| Formula | Space group | Method | Volume [Å³ per atom] |
|---|---|---|---|
| TaMoC2 | P63/mmc | r2SCAN meta-GGA | 11.0 |